r²SCAN gives BaCu2GeSe2S2 in P3121 an enthalpy of formation of -0.90 eV atom⁻¹. r²SCAN predicts that niobium hemicarbide in No. 58 has an enthalpy of formation of -0.58 eV atom⁻¹. When Nb2C (Mo2C type, hexagonal, P63/mmc) is measured, the formation enthalpy is -190 kJ/mol (298 K). r²SCAN predicts that Y8AlSi2O16(AsO4) in No. 1 has an enthalpy of formation of -3.46 eV atom⁻¹. r2SCAN+D4 predicts that Hf2N3H2 in No. 194 has an enthalpy of formation of -1.19 eV atom⁻¹. r2SCAN+U predicts that ZnAl2SiO6 in No. 146 has an enthalpy of formation of -2.90 eV atom⁻¹. r²SCAN predicts that Zr4In2GaN2 in No. 156 has an enthalpy of formation of -1.09 eV atom⁻¹. r2SCAN+U predicts that Cu3Ge2Nb2O12 in No. 2 has an enthalpy of formation of -1.92 eV atom⁻¹. r²SCAN gives NaAlSe2 in No. 9 an enthalpy of formation of -1.23 eV atom⁻¹. r2SCAN+rVV10 predicts that MgBe12C5N2 in No. 119 has an enthalpy of formation of -0.51 eV atom⁻¹. r²SCAN predicts that Y7Ir16O45(BO3) in No. 157 has an enthalpy of formation of -1.58 eV atom⁻¹. r²SCAN gives Cs7BaPd12S16 in No. 8 an enthalpy of formation of -0.91 eV atom⁻¹. r2SCANh gives CuZn23O24 in Cmmm an enthalpy of formation of -1.53 eV atom⁻¹. r2SCAN+rVV10 gives BaCd4Al12Se9S12 in Cm an enthalpy of formation of -1.12 eV atom⁻¹. r²SCAN gives Ti9C4O2 in No. 165 an enthalpy of formation of -1.30 eV atom⁻¹. r2SCAN+rVV10 predicts that RuTe7S4O28 in No. 1 has an enthalpy of formation of -1.24 eV atom⁻¹. r2SCAN+rVV10 gives W3Mo2O15 in No. 62 an enthalpy of formation of -2.23 eV atom⁻¹.